| formula | case | functional | remark | result | measured |
|---|---|---|---|---|---|
| cubic TiC(100) deposited on rhombohedral In₅Cl₉(011̄2) | - | r²SCAN+rVV10 | - | d_min (film–substrate) 2.63 Å; interface dipole potential step ΔV -0.32 eV | - |
| Be(0001) on top of TiSi₂(111) (C54 type) | - | r²SCAN+rVV10 | this method failed its lab check | interfacial work of separation 1.94 J/m^2; work of adhesion (capped at twice the metal surface energy) 1.94 J/m^2; contact angle θ 92 degrees | - |
| A15 Nb₃Au(100) deposited on ferroelectric orthorhombic HfO₂(100) | - | r²SCAN+rVV10 | - | d_min (film–substrate) 2.20 Å; interface dipole potential step ΔV -0.32 eV | - |
| N substituting for Si at the Er₃Si₅(112̄1)/Si(001) interface | 1.69·10¹⁴ at./cm² | DFT (r2SCAN) | another sort of site lies lower; the reference site may not be converged; a lone dopant may differ; an idealized interface; this method failed its lab check | energy of segregation from the silicon interior to the interface -2.48 eV; segregation energy from bulk Er₃Si₅ -0.81 eV; partition energy in Er₃Si₅ relative to Si -1.67 eV | - |
| orthorhombic GeF₂(100) deposited on rhombohedral CaCO₃(101̄4) | - | r²SCAN+rVV10 | - | interfacial work of separation 0.55 J/m^2; d_min (film–substrate) 2.02 Å; interface dipole potential step ΔV 0.07 eV | - |
| P42/mnm RuO2(101) on Pca21 Bi2MoO6(110) | - | r²SCAN+rVV10 with HSE06 band edges | this method failed a lab check: a barrier's change between two metals on one substrate | n-type barrier height 0.80 eV; p-type barrier height 2.25 eV | - |
| P-4m2 AlInP2(100) [zincblende (110)] on Ima2 Sr2In2O5(100) | - | r²SCAN+rVV10 with HSE06 band edges | - | valence band offset ΔE_v (positive if lower in Sr₂In₂O₅) 1.49 eV; conduction band offset ΔE_c (positive if lower in Sr₂In₂O₅) 1.38 eV | - |
| a-HfSiO₄–Zr₃Al interface | - | DFT (r2SCAN) | a learned potential made the glass | metal work function after separation from the dielectric 3.311 eV; unrelaxed work of separation 2.330 J/m^2 | - |
| cubic ZnSe(100)/cubic GaAs(100) heterointerface, lattice match 2 | - | r²SCAN+rVV10 | this method missed its lab check | conduction band offset ΔE_c (positive if lower in GaAs) 0.41 eV | the interface of GaAs with ZnSe: conduction band offset = 0.113 eV (in size, internal photoemission) |
| perovskite Ti₃AlC(100) deposited on cubic ZnGa₂O₄(100) | - | r²SCAN+rVV10 | - | d_min (film–substrate) 2.06 Å; interface dipole potential step ΔV -0.18 eV | - |
| cubic CoSi(100) deposited on cubic TaC(100) | - | r²SCAN+rVV10 | - | interfacial work of separation 2.91 J/m^2; d_min (film–substrate) 1.97 Å; contact potential difference 1.03 eV | - |
| HfNi2Si2 on SiGe(110) | - | DFT (r2SCAN) | - | interfacial energy 1.33 J/m^2 | - |